DFT results

[HSE06 on r²SCAN geometries] InGaZnO4 in the amorphous phase, O atom (neighbours Zn at 1.97 Å (which has 5 O), Zn at 2.00 Å (4 O), In at 2.12 Å (5 O), Ga at 2.18 Å (5 O); 3.47 Å from the defect) at an O vacancy (charge +1; the missing O was bonded to 2 In, 1 Ga and 1 Zn; nearest metals Zn at 2.2 Å, In at 2.3 Å, In at 2.3 Å, Ga at 2.5 Å and Zn at 3.3 Å) (remark: not checked against measurements; a learned potential made the glass; the structure isn't a minimum in HSE06; it may ionize in a larger cell; this form is never the stable one in HSE06): one-third of the trace of the ¹⁷O hyperfine tensor = -64.2 MHz, smallest-magnitude principal value of the ¹⁷O hyperfine tensor = -53.2 MHz, ¹⁷O hyperfine principal value (intermediate in magnitude) = -53.4 MHz, largest-magnitude principal value of the ¹⁷O hyperfine tensor = -86.0 MHz